1. CsAu2RhCl6 (space group R-3), under an applied pressure of 6 GPa: DFT-r2SCAN (remark: without LO-TO splitting) ω_max(Γ) 371 cm-1
2. Sr2Bi2O2S3 (space group C2/m): DFT-r2SCAN (remark: without LO-TO splitting) ω_max(Γ) 581 cm-1
3. BaPb2Te3 (space group P-3m1): DFT-HSE06 (remark: without LO-TO splitting) ω_max(Γ) 121 cm-1
4. Zr2WTiSi4 (space group Pm): DFT-PBEsol (remark: without LO-TO splitting) ω_max(Γ) 437 cm-1
5. MgPb2Zn2S5 (space group R3m): DFT-PBEsol (remark: without LO-TO splitting) ω_max(Γ) 312 cm-1
6. Ge3SiO8 (space group P2/m): DFT-PBEsol (remark: without LO-TO splitting) ω_max(Γ) 862 cm-1
7. Fr2MnI2Cl4 (space group I4/mmm), (001) plane strained biaxially by +1%: DFT-r2SCAN (remark: without LO-TO splitting) ω_max(Γ) 359 cm-1
8. AuCu2Zn (space group I4/mmm): PET-OMAD-S (machine-learned potential) (remark: without LO-TO splitting) ω_max(Γ) 201 cm-1
9. CaMgAu2Al (space group I-4m2): BEEF-vdW (remark: without LO-TO splitting) ω_max(Γ) 286 cm-1
10. CrN2 (space group P-6m2): DFT-PBEsol (remark: without LO-TO splitting) ω_max(Γ) 1169 cm-1
11. Pb4SSe2Te (space group P4/mmm), +0.5% biaxial strain in the (001) plane: GFN1-xTB (tight binding) (remark: without LO-TO splitting) ω_max(Γ) 245 cm-1
12. CaMgVI6 (space group P312), (0001) plane strained biaxially by +2%: HSE06+D3 (remark: without LO-TO splitting) ω_max(Γ) 217 cm-1